Computed values

- hexagonal CN4TaW4 (P-6m2, no. 187), +1% equibiaxial strain in (0001): LDA (VWN) (remark: doubtful: the k-mesh, or the interpolation on it, may be too coarse) DOS within ~0.2 eV of E_F 0.395 states/eV per atom
- rhombohedral CSi3 (R3, no. 146): PET-OMAD-S (machine-learned potential) volume per atom 14.5 Å3/atom
- GeSi3 (P2/m), +0.8% biaxial strain in the (001) plane: Tersoff (force field) volume per atom 20.9 Å3/atom
- trigonal Co2Fe3Mn (P-3m1, no. 164), +2% equibiaxial strain in (10-10): PBEsol volume per atom 11.3 Å3/atom
- monoclinic GeO8Si2Sn (P2, no. 3): PBEsol directional harmonic mean hole mass ⟨1/m_h*⟩⁻¹ 1.785 m₀
- S3SbSc, free-standing 2D crystal: revTPSS conduction band minimum below the vacuum level 4.27 eV
- hexagonal Cl3P3Pb2Ti2 (P-6m2, no. 187): WC DOS within ~0.2 eV of E_F 0.404 states/eV per atom
- vanadium ditelluride, free-standing 2D crystal: PBEsol (remark: without LO-TO splitting) highest-frequency Γ mode without LO–TO splitting 303 cm^-1
- trigonal Cd2Si2Sr (P-3m1, no. 164): r2SCAN ρ_calc 4.817 g/cc, mean NN distance 2.778 Å, lattice parameter along the a axis 4.505 Å, lattice constant c 7.231 Å, avg. NN distance at the Cd site (4 neighbors) 2.679 Å
- SrBi2O4, sheet: PBE CBM effective mass 0.79 m₀
- rhombohedral Al2BiO6Sc (R32, no. 155): PBEsol CBM effective mass 0.47 m₀
- SrCaTi2O6 (I-42m): PBE (remark: without LO-TO splitting) highest-frequency Γ mode without LO–TO splitting 794 cm^-1